DFT results

Crystal, Space group, System, Functional, Density of states within about 0.4 eV of the Fermi level [states/eV per atom]
TiNb₂Ru₆Al₃, C2/m, -, HSE06 hybrid DFT, 0.358
Hf₅Si₃, P6₃/mcm, "Si-site Zn, 1 in 12", r2SCAN meta-GGA, 0.449
ordered Ta₀.₅Nb₀.₅Mo, P4/mmm, "Ta-site W, 1 in 8", GGA-PBEsol, 0.637
VMo₂TaS₈, Pmm2, "Mo-site Nb (site 2 of 2), 1 in 4", r2SCAN meta-GGA, 0.504